Simulation summary

compound, space group, functional, highest spin magnetic moment among all atomic sites [μB]
Sr4V2O7, #64, PBE+U, 1.850